{"formula": "gas-phase reaction WCl5(NH2) → WCl5 + NH2", "xc": "PBE0-D3(BJ)", "remark": "not checked against measurements; spin-orbit coupling is treated only roughly", "DH_298 (bond dissociation enthalpy) [kJ/mol]": 220.7, "reaction entropy change at 298 K, 1 bar [J/(mol K)]": 169}
{"formula": "gas-phase reaction LaCp2H → LaCp2 + H", "xc": "r2SCAN-D4//PBE0-D3(BJ)", "remark": "not checked against measurements", "DH_298 (bond dissociation enthalpy) [kJ/mol]": 276.6}
{"formula": "gas-phase reaction MgCp(OtBu) → MgCp + OtBu", "xc": "ωB97M(2)//PBE0-D3(BJ)", "remark": "not checked against measurements", "DH_298 (bond dissociation enthalpy) [kJ/mol]": 393.7}
{"formula": "gas-phase reaction BiF → Bi + F", "xc": "PBE0-D3(BJ)", "remark": "not checked against measurements; spin-orbit coupling is treated only roughly", "DH_298 (bond dissociation enthalpy) [kJ/mol]": 372.2, "reaction entropy change at 298 K, 1 bar [J/(mol K)]": 102}
{"formula": "the gas-phase reaction ZrCl3(NCO) → ZrCl3 + NCO", "xc": "r2SCAN-D4//PBE0-D3(BJ)", "remark": "not checked against measurements", "DH_298 (bond dissociation enthalpy) [kJ/mol]": 481.0}
{"formula": "gas-phase reaction AlI2 → AlI + I", "xc": "r2SCAN-D4//PBE0-D3(BJ)", "remark": "not checked against measurements", "DH_298 (bond dissociation enthalpy) [kJ/mol]": 190.1}
{"formula": "gas-phase reaction Ag(dmamp) → Ag + dmamp", "case": "dmamp: 1-dimethylamino-2-methyl-2-propoxo", "xc": "ωB97M-V//PBE0-D3(BJ)", "remark": "not checked against measurements", "DH_298 (bond dissociation enthalpy) [kJ/mol]": 226.4, "Gibbs free energy of reaction at 298 K and 1 bar [kJ/mol]": 184, "Gibbs free energy of reaction at 500 K and 1 bar [kJ/mol]": 154, "Gibbs free energy of reaction at 700 K and 1 bar [kJ/mol]": 124}
{"formula": "gas-phase reaction Ti(NMe2)4(CO) → Ti(NMe2)4 + CO", "xc": "CCSD(T)//PBE0-D3(BJ)", "remark": "not checked against measurements; a ligand is only loosely held", "DH_298 (bond dissociation enthalpy) [kJ/mol]": 8.3}
{"formula": "gas-phase reaction Zn(thd)2 → Zn(thd) + thd", "case": "thd: 2,2,6,6-tetramethyl-3,5-heptanedionato", "xc": "r2SCAN-D4//PBE0-D3(BJ)", "remark": "not checked against measurements", "DH_298 (bond dissociation enthalpy) [kJ/mol]": 414.9}
{"formula": "gas-phase reaction SnI3 → SnI2 + I", "xc": "ωB97M(2)//PBE0-D3(BJ)", "DH_298 (bond dissociation enthalpy) [kJ/mol]": 98.2}
{"formula": "gas-phase reaction InBr3(OMe2) → InBr3 + Me2O", "xc": "r2SCAN-D4//PBE0-D3(BJ)", "remark": "this method missed its lab check", "DH_298 (bond dissociation enthalpy) [kJ/mol]": 87.9}
{"formula": "gas-phase reaction BCl2(OSiH3) → BCl(OSiH3) + Cl", "xc": "PBE0-D3(BJ)", "remark": "not checked against measurements", "DH_298 (bond dissociation enthalpy) [kJ/mol]": 494.0, "reaction entropy change at 298 K, 1 bar [J/(mol K)]": 143}
{"formula": "gas-phase reaction B(OSiMe3)3 → B(OSiMe3)2 + OSiMe3", "xc": "ωB97M-V//PBE0-D3(BJ)", "remark": "not checked against measurements", "DH_298 (bond dissociation enthalpy) [kJ/mol]": 633.5, "Gibbs free energy of reaction at 298 K and 1 bar [kJ/mol]": 567, "Gibbs free energy of reaction at 500 K and 1 bar [kJ/mol]": 519, "Gibbs free energy of reaction at 700 K and 1 bar [kJ/mol]": 471}
{"formula": "gas-phase reaction As(nPr)Cl2 → AsCl2 + nPr", "xc": "ωB97M(2)//PBE0-D3(BJ)", "DH_298 (bond dissociation enthalpy) [kJ/mol]": 265.1}
{"formula": "gas-phase reaction GaH2I → GaH2 + I", "xc": "PBE0-D3(BJ)", "remark": "not checked against measurements", "DH_298 (bond dissociation enthalpy) [kJ/mol]": 316.5, "reaction entropy change at 298 K, 1 bar [J/(mol K)]": 122}
{"formula": "gas-phase reaction GaHBr2 → GaBr2 + H", "xc": "r2SCAN-D4//PBE0-D3(BJ)", "remark": "not checked against measurements", "DH_298 (bond dissociation enthalpy) [kJ/mol]": 303.8}